DFT results

* Be$_3$HgS$_4$ (P-43m): PBEsol formation energy per atom -0.77 eV atom⁻¹
* ZnMoO4 (C2/c): LDA (remark: doubtful: it includes the strain energy of another functional's geometry) formation energy per atom -2.22 eV atom⁻¹; vs lab value: ZnMoO4 (P-1): formation enthalpy -1139.7 kJ/mol
* ScInS$_2$ (R3m): LDA (remark: doubtful: it includes the strain energy of another functional's geometry) formation energy per atom -1.48 eV atom⁻¹
* Rb2NbCl6 (Fm-3m): r2SCAN formation energy per atom -1.89 eV atom⁻¹; vs lab value: formation enthalpy -1619 kJ/mol, or -1.864 eV/atom
* ZrPdAuTl (F-43m): RPA@r²SCAN formation energy per atom -0.42 eV atom⁻¹
* AgMnTiS$_4$ (Imma): HSE06 (remark: doubtful: it includes the strain energy of another functional's geometry) formation energy per atom -0.94 eV atom⁻¹
* ZnAl4As4Te (R3m): MS2 (remark: doubtful: it includes the strain energy of another functional's geometry) formation energy per atom -0.53 eV atom⁻¹
* K$_2$PdH$_3$Cl (Amm2): LDA formation energy per atom -0.74 eV atom⁻¹
* NbRu4Ge3 (I4/mmm): PET-OMat-S (machine-learned potential) formation energy per atom -0.24 eV atom⁻¹
* LiRhSi$_2$O$_6$ (R3): PBEsol formation energy per atom -2.06 eV atom⁻¹
* Cu4In3Bi (C2/c): HSE06 (remark: doubtful: it includes the strain energy of another functional's geometry) formation energy per atom 0.02 eV atom⁻¹
* Zr$_8$Au$_2$GaPd (P422): PBEsol formation energy per atom -0.44 eV atom⁻¹
* Ir8Si (I4/mmm): MACE-MPA-0 (machine-learned potential) formation energy per atom -0.03 eV atom⁻¹
* Pb$_5$SnSe$_4$Te$_2$ (Pm): PBEsol formation energy per atom -0.35 eV atom⁻¹
* ordered SrTe$_{0.5}$Se$_{0.5}$S (Pm): MS-PBEl (remark: doubtful: it includes the strain energy of another functional's geometry) formation energy per atom -1.25 eV atom⁻¹
* RbBrI$_6$ (R-3m): r2SCAN formation energy per atom -0.66 eV atom⁻¹
* InAl$_3$BAs$_5$ (R3m): r2SCAN formation energy per atom -0.30 eV atom⁻¹
* Ta$_2$Mo$_5$ (C2/m): RPA@r²SCAN formation energy per atom -0.14 eV atom⁻¹
* ordered CuAlSi$_{0.5}$Ge$_{0.5}$Se$_4$ (C2): PBEsol formation energy per atom -0.49 eV atom⁻¹
* Mn4CoAl5 (P4/mmm): r2SCAN formation energy per atom -0.37 eV atom⁻¹
* TlGaSeTe (R3m): rVV10 formation energy per atom -0.21 eV atom⁻¹
* ordered Mg$_{0.25}$Cd$_{0.75}$S$_{0.5}$Se$_{0.5}$ (R-3m): HSE06 (remark: doubtful: it includes the strain energy of another functional's geometry) formation energy per atom -0.84 eV atom⁻¹
* ordered Sr$_{0.5}$Ca$_{0.5}$PtO$_3$ (C2/m): optB86b-vdW (remark: doubtful: it includes the strain energy of another functional's geometry) formation energy per atom -1.79 eV atom⁻¹
* Zn$_2$In$_2$S$_2$Se$_3$ (P-3m1): SCAN+rVV10 formation energy per atom -0.61 eV atom⁻¹